First-principles data

1. Cr₃W₅N₈ in P3m1, Ti_Cr (site 1 of 3), 16.7% Ti: r2SCAN+rVV10 D(E) averaged from about 0.4 eV below to about 0.4 eV above EF 0.397 states/eV per atom, spin polarization ratio near the Fermi energy 14.64 %, net spin magnetic moment per cell 10.2 μ_B, maximum site-projected spin moment 1.815 μ_B
2. In₂La₆NF in Fm3̄m, Pb_In, 1 in 8: rev-vdW-DF2 D(E) averaged from about 0.4 eV below to about 0.4 eV above EF 0.674 states/eV per atom
3. BiSn₂Ag in P2₁/m, Sb_Sn, 1 in 12: PBEsol D(E) averaged from about 0.4 eV below to about 0.4 eV above EF 0.455 states/eV per atom
4. ZnIn7 in Fm-3m, Ni substituting for Zn, 1 in 4: PBEsol D(E) averaged from about 0.4 eV below to about 0.4 eV above EF 0.515 states/eV per atom